DFT results

crystal & symmetry & system & functional & result \\
\hline
RhCo2Ir2Al5 & P4/mmm, No. 123 & on the lattice of RhCo2Ni2Al5 & r²SCAN & total magnetic moment per atom 0.1 Bohr magnetons per atom \\
Sr3In2O6 & I4/mmm & +1.5% biaxial strain in the (001) plane, other dimensions held & HLE16 & harmonic mean of the directional hole effective masses 1.550 m_e \\
In2Cu3 & R-3m, No. 166 & - & r²SCAN & formation enthalpy 0.3 eV atom⁻¹ \\
YScIn2N4 & I-4m2 & on the lattice of YScGa2N4 & GGA-PBEsol & electron band mass 0.53 m_e \\